1. C14H18N4O4 in P2_1/c, No. 14: r²SCAN+rVV10 H–N nearest-neighbor distance 1.03 Å, C–H nearest-neighbor distance 1.08 Å, C–O nearest-neighbor distance 1.26 Å, C–N nearest-neighbor distance 1.33 Å, shortest C–C bond length 1.39 Å